{"compound": "Na2SbAsO6", "space_group": "R3", "method": "HSE06", "computed band-gap energy [eV]": 4.92}
{"compound": "Al4Sr2PoTe7", "space_group": "C2", "method": "HSE06", "computed direct band gap [eV]": 2.05}